First-principles data

When a neutral vacant Ge site (next to 2 Ge, 1 Mo, 3 Si and 4 W) in W2Mo2Ge3Si5 (space group Pm) (supercell size: 24 atoms, reference: pure elements) is calculated with DFT (PBEsol), the E_f is 2.26 eV.

We ran rev-vdW-DF2 on neutral antisite S on the Se sublattice (site 2 of 3) in PtSeS (space group P3m1) (supercell size: 36 atoms, reference: pure elements) and found that its E_f is -0.18 eV.